Simulation summary

Crystal	Symmetry	Method	Formation energy [eV per atom]	expt.
ZnNiGeO4	Cmcm	r2SCAN+U	-1.65	-
Li2CoSn3O8	R-3m	r2SCAN+U	-1.92	-
NiZnSn	P4/nmm	r2SCAN	-0.13	-
Heusler Co2NbAl	Fm-3m	r2SCAN	-0.46	-
vanadium monophosphide (VP)	I41md	r2SCAN	-0.89	VP (P63/mmc): formation enthalpy = -1.322 eV/atom (298 K)
Cu2PdSnS4	I-42m	r2SCAN	-0.33	-
Ta3Te4Se2	P3m1	r2SCAN+rVV10	-0.55	-
Pd5Ge2	C2/c	r2SCAN	-0.43	-
Ag5Ga2Sn2	P-1	r2SCAN	0.09	-
Sr2PdGa3Ge4	P-4m2	r2SCAN	-0.44	-
LiSr2(CN2)I3	Fd-3m	r2SCAN	-1.43	-
SrNiIrAl5	Imm2	r2SCAN	-0.62	-
ZnSnSbP	Cc	r2SCAN+rVV10	-0.15	-
Cs5NbS4F2	Amm2	r2SCAN+rVV10	-1.92	-
Ba4CrSn3O12	Im-3m	r2SCAN+U	-2.53	-
HfZrMn4	R3m	r2SCAN	-0.14	-
Sr2NiAs3	Fmmm	r2SCAN	-0.87	-
BaNpS3	Pnma	r2SCAN+rVV10	-2.16	-
TiFe6Sn6	P6/mmm	r2SCAN	0.02	-
Cs2RbF3	I4/mmm	r2SCAN	-2.85	-
MnPtZn2	I4/mmm	r2SCAN	-0.50	-
Y2Ni3Ge	P63/mmc	r2SCAN	-0.54	-
BaAgRhCl6	P312	r2SCAN+rVV10	-1.48	-
Ti3Mo2Pt	Cmmm	r2SCAN	-0.47	-